{"formula": "LiPmTe2", "sg": "P3m1", "case": "temperature: 300, mass of: Li, mass: 23.0", "xc": "Boltzmann equation in r2SCAN, with Li's mass set to 23", "share of the lattice thermal conductivity that is tunnelling between modes at 300 K by the Boltzmann equation in r2SCAN, with one element's mass changed [%]": 1.66, "share of the heat-carrying phonons' scattering that is by four-phonon collisions at 300 K by the Boltzmann equation in r2SCAN, with one element's mass changed [%]": 11.4, "free path beyond which half of the heat is carried at 300 K by the Boltzmann equation in r2SCAN, with one element's mass changed [nm]": 37.1, "lattice thermal conductivity along a at 300 K by the Boltzmann equation in r2SCAN, with one element's mass changed [W/(m K)]": 3.71, "lattice thermal conductivity along b at 300 K by the Boltzmann equation in r2SCAN, with one element's mass changed [W/(m K)]": 3.71, "lattice thermal conductivity along c at 300 K by the Boltzmann equation in r2SCAN, with one element's mass changed [W/(m K)]": 1.57}
{"formula": "KWSbO6", "sg": "Ima2", "case": "temperature: 300, mass of: K, mass: 204.4", "xc": "Boltzmann equation in r2SCAN, with K's mass set to 204.4", "share of the lattice thermal conductivity that is tunnelling between modes at 300 K by the Boltzmann equation in r2SCAN, with one element's mass changed [%]": 19.23, "share of the heat-carrying phonons' scattering that is by four-phonon collisions at 300 K by the Boltzmann equation in r2SCAN, with one element's mass changed [%]": 9.0, "free path beyond which half of the heat is carried at 300 K by the Boltzmann equation in r2SCAN, with one element's mass changed [nm]": 3.9, "lattice thermal conductivity along a at 300 K by the Boltzmann equation in r2SCAN, with one element's mass changed [W/(m K)]": 2.18, "lattice thermal conductivity along b at 300 K by the Boltzmann equation in r2SCAN, with one element's mass changed [W/(m K)]": 1.86, "lattice thermal conductivity along c at 300 K by the Boltzmann equation in r2SCAN, with one element's mass changed [W/(m K)]": 1.60}
{"formula": "ordered Mg0.5Hg0.5SnP2", "sg": "I-4", "case": "temperature: 300, mass of: Hg, mass: 112.4", "xc": "Boltzmann equation in r2SCAN+rVV10, with Hg's mass set to 112.4", "share of the lattice thermal conductivity that is tunnelling between modes at 300 K by the Boltzmann equation in r2SCAN, with one element's mass changed [%]": 1.07, "share of the heat-carrying phonons' scattering that is by four-phonon collisions at 300 K by the Boltzmann equation in r2SCAN, with one element's mass changed [%]": 23.4, "free path beyond which half of the heat is carried at 300 K by the Boltzmann equation in r2SCAN, with one element's mass changed [nm]": 173.5, "lattice thermal conductivity along a at 300 K by the Boltzmann equation in r2SCAN, with one element's mass changed [W/(m K)]": 6.00, "lattice thermal conductivity along b at 300 K by the Boltzmann equation in r2SCAN, with one element's mass changed [W/(m K)]": 6.00, "lattice thermal conductivity along c at 300 K by the Boltzmann equation in r2SCAN, with one element's mass changed [W/(m K)]": 5.47}
{"formula": "Mg2InPN4", "sg": "Pmn21", "case": "temperature: 300, mass of: In, mass: 24.3", "xc": "Boltzmann equation in r2SCAN, with In's mass set to 24.3", "share of the lattice thermal conductivity that is tunnelling between modes at 300 K by the Boltzmann equation in r2SCAN, with one element's mass changed [%]": 0.67, "share of the heat-carrying phonons' scattering that is by four-phonon collisions at 300 K by the Boltzmann equation in r2SCAN, with one element's mass changed [%]": 2.2, "free path beyond which half of the heat is carried at 300 K by the Boltzmann equation in r2SCAN, with one element's mass changed [nm]": 145.5, "lattice thermal conductivity along a at 300 K by the Boltzmann equation in r2SCAN, with one element's mass changed [W/(m K)]": 48.94, "lattice thermal conductivity along b at 300 K by the Boltzmann equation in r2SCAN, with one element's mass changed [W/(m K)]": 36.84, "lattice thermal conductivity along c at 300 K by the Boltzmann equation in r2SCAN, with one element's mass changed [W/(m K)]": 53.53}
{"formula": "HgZn2Te3", "sg": "Cc", "case": "temperature: 300, grain: 20, mass of: Hg, mass: 24.3", "xc": "Boltzmann equation in r2SCAN+rVV10, with Hg's mass set to 24.3", "share of the lattice thermal conductivity that is tunnelling between modes at 300 K by the Boltzmann equation in r2SCAN, with one element's mass changed [%]": 3.13, "share of the heat-carrying phonons' scattering that is by four-phonon collisions at 300 K by the Boltzmann equation in r2SCAN, with one element's mass changed [%]": 30.3, "free path beyond which half of the heat is carried at 300 K by the Boltzmann equation in r2SCAN, with one element's mass changed [nm]": 166.1, "lattice thermal conductivity along a at 300 K by the Boltzmann equation in r2SCAN, with one element's mass changed [W/(m K)]": 5.47, "lattice thermal conductivity along b at 300 K by the Boltzmann equation in r2SCAN, with one element's mass changed [W/(m K)]": 4.95, "lattice thermal conductivity along c at 300 K by the Boltzmann equation in r2SCAN, with one element's mass changed [W/(m K)]": 5.21}
{"formula": "Ga2S3", "sg": "R-3c", "case": "temperature: 300, mass of: Ga, mass: 114.8", "xc": "Boltzmann equation in r2SCAN, with Ga's mass set to 114.8", "share of the lattice thermal conductivity that is tunnelling between modes at 300 K by the Boltzmann equation in r2SCAN, with one element's mass changed [%]": 11.76, "share of the heat-carrying phonons' scattering that is by four-phonon collisions at 300 K by the Boltzmann equation in r2SCAN, with one element's mass changed [%]": 12.3, "free path beyond which half of the heat is carried at 300 K by the Boltzmann equation in r2SCAN, with one element's mass changed [nm]": 21.6, "lattice thermal conductivity along a at 300 K by the Boltzmann equation in r2SCAN, with one element's mass changed [W/(m K)]": 2.18, "lattice thermal conductivity along b at 300 K by the Boltzmann equation in r2SCAN, with one element's mass changed [W/(m K)]": 2.18, "lattice thermal conductivity along c at 300 K by the Boltzmann equation in r2SCAN, with one element's mass changed [W/(m K)]": 3.36}
{"formula": "antiperovskite K3OI", "case": "temperature: 300, mass of: I, mass: 197.0", "xc": "Boltzmann equation in r2SCAN, with I's mass set to 197", "share of the lattice thermal conductivity that is tunnelling between modes at 300 K by the Boltzmann equation in r2SCAN, with one element's mass changed [%]": 16.99, "share of the heat-carrying phonons' scattering that is by four-phonon collisions at 300 K by the Boltzmann equation in r2SCAN, with one element's mass changed [%]": 21.8, "free path beyond which half of the heat is carried at 300 K by the Boltzmann equation in r2SCAN, with one element's mass changed [nm]": 1.9, "lattice thermal conductivity along a at 300 K by the Boltzmann equation in r2SCAN, with one element's mass changed [W/(m K)]": 0.73, "lattice thermal conductivity along b at 300 K by the Boltzmann equation in r2SCAN, with one element's mass changed [W/(m K)]": 0.73, "lattice thermal conductivity along c at 300 K by the Boltzmann equation in r2SCAN, with one element's mass changed [W/(m K)]": 0.73}
{"formula": "MgZnPtO4", "sg": "Imma", "case": "temperature: 300, mass of: Pt, mass: 24.3", "xc": "Boltzmann equation in r2SCAN, with Pt's mass set to 24.3", "share of the lattice thermal conductivity that is tunnelling between modes at 300 K by the Boltzmann equation in r2SCAN, with one element's mass changed [%]": 2.00, "share of the heat-carrying phonons' scattering that is by four-phonon collisions at 300 K by the Boltzmann equation in r2SCAN, with one element's mass changed [%]": 5.0, "free path beyond which half of the heat is carried at 300 K by the Boltzmann equation in r2SCAN, with one element's mass changed [nm]": 176.0, "lattice thermal conductivity along a at 300 K by the Boltzmann equation in r2SCAN, with one element's mass changed [W/(m K)]": 20.20, "lattice thermal conductivity along b at 300 K by the Boltzmann equation in r2SCAN, with one element's mass changed [W/(m K)]": 27.53, "lattice thermal conductivity along c at 300 K by the Boltzmann equation in r2SCAN, with one element's mass changed [W/(m K)]": 22.05}
{"formula": "Cs2Sn2O3", "sg": "Pnma", "case": "temperature: 300, mass of: Cs, mass: 39.1", "xc": "Boltzmann equation in r2SCAN+rVV10, with Cs's mass set to 39.1", "share of the lattice thermal conductivity that is tunnelling between modes at 300 K by the Boltzmann equation in r2SCAN, with one element's mass changed [%]": 12.65, "share of the heat-carrying phonons' scattering that is by four-phonon collisions at 300 K by the Boltzmann equation in r2SCAN, with one element's mass changed [%]": 9.2, "free path beyond which half of the heat is carried at 300 K by the Boltzmann equation in r2SCAN, with one element's mass changed [nm]": 19.4, "lattice thermal conductivity along a at 300 K by the Boltzmann equation in r2SCAN, with one element's mass changed [W/(m K)]": 0.48, "lattice thermal conductivity along b at 300 K by the Boltzmann equation in r2SCAN, with one element's mass changed [W/(m K)]": 2.66, "lattice thermal conductivity along c at 300 K by the Boltzmann equation in r2SCAN, with one element's mass changed [W/(m K)]": 1.27}
{"formula": "CaWO4", "sg": "I41/a", "case": "temperature: 300, mass of: Ca, mass: 87.6", "xc": "Boltzmann equation in r2SCAN, with Ca's mass set to 87.6", "share of the lattice thermal conductivity that is tunnelling between modes at 300 K by the Boltzmann equation in r2SCAN, with one element's mass changed [%]": 11.44, "share of the heat-carrying phonons' scattering that is by four-phonon collisions at 300 K by the Boltzmann equation in r2SCAN, with one element's mass changed [%]": 4.8, "free path beyond which half of the heat is carried at 300 K by the Boltzmann equation in r2SCAN, with one element's mass changed [nm]": 8.5, "lattice thermal conductivity along a at 300 K by the Boltzmann equation in r2SCAN, with one element's mass changed [W/(m K)]": 2.85, "lattice thermal conductivity along b at 300 K by the Boltzmann equation in r2SCAN, with one element's mass changed [W/(m K)]": 2.85, "lattice thermal conductivity along c at 300 K by the Boltzmann equation in r2SCAN, with one element's mass changed [W/(m K)]": 2.72}
{"formula": "ZnGeAsP", "sg": "Cc", "case": "temperature: 300, mass of: P, mass: 74.9", "xc": "Boltzmann equation in r2SCAN, with P's mass set to 74.9", "share of the lattice thermal conductivity that is tunnelling between modes at 300 K by the Boltzmann equation in r2SCAN, with one element's mass changed [%]": 0.75, "share of the heat-carrying phonons' scattering that is by four-phonon collisions at 300 K by the Boltzmann equation in r2SCAN, with one element's mass changed [%]": 7.4, "free path beyond which half of the heat is carried at 300 K by the Boltzmann equation in r2SCAN, with one element's mass changed [nm]": 211.1, "lattice thermal conductivity along a at 300 K by the Boltzmann equation in r2SCAN, with one element's mass changed [W/(m K)]": 22.27, "lattice thermal conductivity along b at 300 K by the Boltzmann equation in r2SCAN, with one element's mass changed [W/(m K)]": 21.49, "lattice thermal conductivity along c at 300 K by the Boltzmann equation in r2SCAN, with one element's mass changed [W/(m K)]": 22.99}
{"formula": "BiGeTe3", "sg": "P-31m", "case": "temperature: 300, mass of: Ge, mass: 184.0", "xc": "Boltzmann equation in r2SCAN+D4, with Ge's mass set to 184", "share of the lattice thermal conductivity that is tunnelling between modes at 300 K by the Boltzmann equation in r2SCAN, with one element's mass changed [%]": 3.57, "share of the heat-carrying phonons' scattering that is by four-phonon collisions at 300 K by the Boltzmann equation in r2SCAN, with one element's mass changed [%]": 9.1, "free path beyond which half of the heat is carried at 300 K by the Boltzmann equation in r2SCAN, with one element's mass changed [nm]": 49.6, "lattice thermal conductivity along a at 300 K by the Boltzmann equation in r2SCAN, with one element's mass changed [W/(m K)]": 2.63, "lattice thermal conductivity along b at 300 K by the Boltzmann equation in r2SCAN, with one element's mass changed [W/(m K)]": 2.63, "lattice thermal conductivity along c at 300 K by the Boltzmann equation in r2SCAN, with one element's mass changed [W/(m K)]": 0.69}
{"formula": "CuTaS3", "sg": "Pnma", "case": "temperature: 300, mass of: Ta, mass: 51.0", "xc": "Boltzmann equation in r2SCAN, with Ta's mass set to 51", "share of the lattice thermal conductivity that is tunnelling between modes at 300 K by the Boltzmann equation in r2SCAN, with one element's mass changed [%]": 1.60, "share of the heat-carrying phonons' scattering that is by four-phonon collisions at 300 K by the Boltzmann equation in r2SCAN, with one element's mass changed [%]": 5.2, "free path beyond which half of the heat is carried at 300 K by the Boltzmann equation in r2SCAN, with one element's mass changed [nm]": 95.9, "lattice thermal conductivity along a at 300 K by the Boltzmann equation in r2SCAN, with one element's mass changed [W/(m K)]": 4.42, "lattice thermal conductivity along b at 300 K by the Boltzmann equation in r2SCAN, with one element's mass changed [W/(m K)]": 14.41, "lattice thermal conductivity along c at 300 K by the Boltzmann equation in r2SCAN, with one element's mass changed [W/(m K)]": 4.57}
{"formula": "Ca4TeS3", "sg": "Pm-3m", "case": "temperature: 300, grain: 20, mass of: Te, mass: 79.0", "xc": "Boltzmann equation in r2SCAN, with Te's mass set to 79", "share of the lattice thermal conductivity that is tunnelling between modes at 300 K by the Boltzmann equation in r2SCAN, with one element's mass changed [%]": 4.48, "share of the heat-carrying phonons' scattering that is by four-phonon collisions at 300 K by the Boltzmann equation in r2SCAN, with one element's mass changed [%]": 15.5, "free path beyond which half of the heat is carried at 300 K by the Boltzmann equation in r2SCAN, with one element's mass changed [nm]": 24.4, "lattice thermal conductivity along a at 300 K by the Boltzmann equation in r2SCAN, with one element's mass changed [W/(m K)]": 5.99, "lattice thermal conductivity along b at 300 K by the Boltzmann equation in r2SCAN, with one element's mass changed [W/(m K)]": 5.99, "lattice thermal conductivity along c at 300 K by the Boltzmann equation in r2SCAN, with one element's mass changed [W/(m K)]": 5.99}
{"formula": "spinel Sn3N4", "sg": "Fd-3m", "case": "temperature: 300, mass of: N, mass: 59.0", "xc": "Boltzmann equation in r2SCAN, with N's mass set to 59", "share of the lattice thermal conductivity that is tunnelling between modes at 300 K by the Boltzmann equation in r2SCAN, with one element's mass changed [%]": 2.60, "share of the heat-carrying phonons' scattering that is by four-phonon collisions at 300 K by the Boltzmann equation in r2SCAN, with one element's mass changed [%]": 3.0, "free path beyond which half of the heat is carried at 300 K by the Boltzmann equation in r2SCAN, with one element's mass changed [nm]": 121.6, "lattice thermal conductivity along a at 300 K by the Boltzmann equation in r2SCAN, with one element's mass changed [W/(m K)]": 25.17, "lattice thermal conductivity along b at 300 K by the Boltzmann equation in r2SCAN, with one element's mass changed [W/(m K)]": 25.17, "lattice thermal conductivity along c at 300 K by the Boltzmann equation in r2SCAN, with one element's mass changed [W/(m K)]": 25.17}
{"formula": "ZrNiSn half-Heusler", "case": "temperature: 300, mass of: Zr, mass: 118.7", "xc": "Boltzmann equation in r2SCAN, with Zr's mass set to 118.7", "share of the lattice thermal conductivity that is tunnelling between modes at 300 K by the Boltzmann equation in r2SCAN, with one element's mass changed [%]": 0.67, "share of the heat-carrying phonons' scattering that is by four-phonon collisions at 300 K by the Boltzmann equation in r2SCAN, with one element's mass changed [%]": 4.6, "free path beyond which half of the heat is carried at 300 K by the Boltzmann equation in r2SCAN, with one element's mass changed [nm]": 46.7, "lattice thermal conductivity along a at 300 K by the Boltzmann equation in r2SCAN, with one element's mass changed [W/(m K)]": 20.80, "lattice thermal conductivity along b at 300 K by the Boltzmann equation in r2SCAN, with one element's mass changed [W/(m K)]": 20.80, "lattice thermal conductivity along c at 300 K by the Boltzmann equation in r2SCAN, with one element's mass changed [W/(m K)]": 20.80}
{"formula": "Cu2MgSiTe4", "sg": "I-42m", "case": "temperature: 300, mass of: Te, mass: 32.1", "xc": "Boltzmann equation in r2SCAN, with Te's mass set to 32.1", "share of the lattice thermal conductivity that is tunnelling between modes at 300 K by the Boltzmann equation in r2SCAN, with one element's mass changed [%]": 2.04, "share of the heat-carrying phonons' scattering that is by four-phonon collisions at 300 K by the Boltzmann equation in r2SCAN, with one element's mass changed [%]": 15.6, "free path beyond which half of the heat is carried at 300 K by the Boltzmann equation in r2SCAN, with one element's mass changed [nm]": 171.1, "lattice thermal conductivity along a at 300 K by the Boltzmann equation in r2SCAN, with one element's mass changed [W/(m K)]": 6.53, "lattice thermal conductivity along b at 300 K by the Boltzmann equation in r2SCAN, with one element's mass changed [W/(m K)]": 6.53, "lattice thermal conductivity along c at 300 K by the Boltzmann equation in r2SCAN, with one element's mass changed [W/(m K)]": 5.28}
{"formula": "MgC2O4", "sg": "P21/c", "case": "temperature: 300, mass of: Mg, mass: 65.4", "xc": "Boltzmann equation in r2SCAN, with Mg's mass set to 65.4", "share of the lattice thermal conductivity that is tunnelling between modes at 300 K by the Boltzmann equation in r2SCAN, with one element's mass changed [%]": 5.66, "share of the heat-carrying phonons' scattering that is by four-phonon collisions at 300 K by the Boltzmann equation in r2SCAN, with one element's mass changed [%]": 11.4, "free path beyond which half of the heat is carried at 300 K by the Boltzmann equation in r2SCAN, with one element's mass changed [nm]": 16.8, "lattice thermal conductivity along a at 300 K by the Boltzmann equation in r2SCAN, with one element's mass changed [W/(m K)]": 8.09, "lattice thermal conductivity along b at 300 K by the Boltzmann equation in r2SCAN, with one element's mass changed [W/(m K)]": 3.77, "lattice thermal conductivity along c at 300 K by the Boltzmann equation in r2SCAN, with one element's mass changed [W/(m K)]": 4.73}
{"formula": "CaCd2S3", "sg": "Imm2", "case": "temperature: 300, mass of: Ca, mass: 24.3", "xc": "Boltzmann equation in r2SCAN+rVV10, with Ca's mass set to 24.3", "share of the lattice thermal conductivity that is tunnelling between modes at 300 K by the Boltzmann equation in r2SCAN, with one element's mass changed [%]": 2.50, "share of the heat-carrying phonons' scattering that is by four-phonon collisions at 300 K by the Boltzmann equation in r2SCAN, with one element's mass changed [%]": 19.8, "free path beyond which half of the heat is carried at 300 K by the Boltzmann equation in r2SCAN, with one element's mass changed [nm]": 29.7, "lattice thermal conductivity along a at 300 K by the Boltzmann equation in r2SCAN, with one element's mass changed [W/(m K)]": 5.78, "lattice thermal conductivity along b at 300 K by the Boltzmann equation in r2SCAN, with one element's mass changed [W/(m K)]": 3.16, "lattice thermal conductivity along c at 300 K by the Boltzmann equation in r2SCAN, with one element's mass changed [W/(m K)]": 2.97}
{"formula": "Hf3Ni3Sb4", "sg": "I-43d", "case": "temperature: 300, mass of: Hf, mass: 91.2", "xc": "Boltzmann equation in r2SCAN, with Hf's mass set to 91.2", "share of the lattice thermal conductivity that is tunnelling between modes at 300 K by the Boltzmann equation in r2SCAN, with one element's mass changed [%]": 8.41, "share of the heat-carrying phonons' scattering that is by four-phonon collisions at 300 K by the Boltzmann equation in r2SCAN, with one element's mass changed [%]": 4.8, "free path beyond which half of the heat is carried at 300 K by the Boltzmann equation in r2SCAN, with one element's mass changed [nm]": 29.6, "lattice thermal conductivity along a at 300 K by the Boltzmann equation in r2SCAN, with one element's mass changed [W/(m K)]": 3.67, "lattice thermal conductivity along b at 300 K by the Boltzmann equation in r2SCAN, with one element's mass changed [W/(m K)]": 3.67, "lattice thermal conductivity along c at 300 K by the Boltzmann equation in r2SCAN, with one element's mass changed [W/(m K)]": 3.67}
{"formula": "Li3AsO4", "sg": "Pmn21", "case": "temperature: 300, mass of: Li, mass: 39.0", "xc": "Boltzmann equation in r2SCAN, with Li's mass set to 39", "share of the lattice thermal conductivity that is tunnelling between modes at 300 K by the Boltzmann equation in r2SCAN, with one element's mass changed [%]": 3.46, "share of the heat-carrying phonons' scattering that is by four-phonon collisions at 300 K by the Boltzmann equation in r2SCAN, with one element's mass changed [%]": 5.8, "free path beyond which half of the heat is carried at 300 K by the Boltzmann equation in r2SCAN, with one element's mass changed [nm]": 53.5, "lattice thermal conductivity along a at 300 K by the Boltzmann equation in r2SCAN, with one element's mass changed [W/(m K)]": 9.98, "lattice thermal conductivity along b at 300 K by the Boltzmann equation in r2SCAN, with one element's mass changed [W/(m K)]": 8.89, "lattice thermal conductivity along c at 300 K by the Boltzmann equation in r2SCAN, with one element's mass changed [W/(m K)]": 12.44}
{"formula": "Al2Sn4O10(O2)", "sg": "P-1", "case": "temperature: 300, grain: 20, mass of: Sn, mass: 28.1", "xc": "Boltzmann equation in r2SCAN+rVV10, with Sn's mass set to 28.1", "share of the lattice thermal conductivity that is tunnelling between modes at 300 K by the Boltzmann equation in r2SCAN, with one element's mass changed [%]": 15.07, "share of the heat-carrying phonons' scattering that is by four-phonon collisions at 300 K by the Boltzmann equation in r2SCAN, with one element's mass changed [%]": 20.5, "free path beyond which half of the heat is carried at 300 K by the Boltzmann equation in r2SCAN, with one element's mass changed [nm]": 6.2, "lattice thermal conductivity along a at 300 K by the Boltzmann equation in r2SCAN, with one element's mass changed [W/(m K)]": 3.92, "lattice thermal conductivity along b at 300 K by the Boltzmann equation in r2SCAN, with one element's mass changed [W/(m K)]": 3.39, "lattice thermal conductivity along c at 300 K by the Boltzmann equation in r2SCAN, with one element's mass changed [W/(m K)]": 4.08}
{"formula": "GaAl4Sb5", "sg": "I-4", "case": "temperature: 300, mass of: Ga, mass: 27.0", "xc": "Boltzmann equation in r2SCAN+rVV10, with Ga's mass set to 27", "share of the lattice thermal conductivity that is tunnelling between modes at 300 K by the Boltzmann equation in r2SCAN, with one element's mass changed [%]": 0.37, "share of the heat-carrying phonons' scattering that is by four-phonon collisions at 300 K by the Boltzmann equation in r2SCAN, with one element's mass changed [%]": 19.8, "free path beyond which half of the heat is carried at 300 K by the Boltzmann equation in r2SCAN, with one element's mass changed [nm]": 335.5, "lattice thermal conductivity along a at 300 K by the Boltzmann equation in r2SCAN, with one element's mass changed [W/(m K)]": 48.57, "lattice thermal conductivity along b at 300 K by the Boltzmann equation in r2SCAN, with one element's mass changed [W/(m K)]": 48.57, "lattice thermal conductivity along c at 300 K by the Boltzmann equation in r2SCAN, with one element's mass changed [W/(m K)]": 46.40}
{"formula": "BeSnAsP", "sg": "Cc", "case": "temperature: 300, mass of: As, mass: 31.0", "xc": "Boltzmann equation in r2SCAN, with As's mass set to 31", "share of the lattice thermal conductivity that is tunnelling between modes at 300 K by the Boltzmann equation in r2SCAN, with one element's mass changed [%]": 0.22, "share of the heat-carrying phonons' scattering that is by four-phonon collisions at 300 K by the Boltzmann equation in r2SCAN, with one element's mass changed [%]": 5.6, "free path beyond which half of the heat is carried at 300 K by the Boltzmann equation in r2SCAN, with one element's mass changed [nm]": 382.7, "lattice thermal conductivity along a at 300 K by the Boltzmann equation in r2SCAN, with one element's mass changed [W/(m K)]": 27.45, "lattice thermal conductivity along b at 300 K by the Boltzmann equation in r2SCAN, with one element's mass changed [W/(m K)]": 29.06, "lattice thermal conductivity along c at 300 K by the Boltzmann equation in r2SCAN, with one element's mass changed [W/(m K)]": 27.36}